{"formula": "4H-SiC", "case": "N-Cl pair (NC–ClC), 4H polytype, charge 0, on the C site with 4 Si at 1.88 to 1.90 Å, atom: Si with 1 N at 1.78 Å, 2 C at 1.88 Å and 1 Si at 2.33 Å, 1.8 Å from the defect", "xc": "r²SCAN", "Si Bader charge q (ground state) [e]": 2.00, "Δq_Bader(Si) relative to the pristine bulk [e]": -0.74}